At the DFT-HSE06 level, a Si_{Ga} center in Ga4HgSb4Te in R3m, no. 160 (site 3a: 0 0 0.4) shows a transition level above valence band (+1/0) of 0.57 eV and a transition level below conduction band (+1/0) of 0.00 eV.
At the DFT-HSE06 level, a H_{i} center in SnCdAg2Se2S2 in Fmm2, no. 42 shows a transition level above valence band (+1/0) of 0.89 eV and a transition level below conduction band (+1/0) of 0.01 eV.
At the r2SCAN with HSE06 band edges level, Cl on F's site in rutile MgF2 in P42/mnm shows a transition level above valence band (+1/0) of 1.68 eV and a transition level below conduction band (+1/0) of 7.79 eV.
According to PBE0, Ti on Si's site next to interstitial H in β-Si3N4 in P63/m has a transition level above valence band (+1/0) of 3.14 eV, a transition level above valence band (0/-1) of 3.39 eV and a transition level above valence band (-1/-2) of 4.96 eV.